Q: What does DFT (r2SCAN) give for La2Rh2In (Immm, #71)?
A: The nearest neighbours (Rh–In) is 2.77 Å and the nearest neighbours (La–Rh) is 3.00 Å.

Task: estimate the DFT (r2SCAN) result for EuNi2Ga3 (Cmcm).
Answer: nearest neighbours (Ni–Ga) 2.37 Å and nearest neighbours (Eu–Ga) 3.14 Å